[LDA] ordered SnS1.5Te0.5 in C2/m, #12, free-standing 2D crystal, thickness of 2 layers: theoretical minimum direct band gap = 0.573 eV
[rVV10] Bi2Sb4S3Te6 in Cm, #8: theoretical minimum direct band gap = 0.238 eV